Simulation summary

Ho<sub>2</sub>Ir<sub>7</sub> [R-3m] by PBE -> shear modulus 82.6 GPa, Young's modulus 220 GPa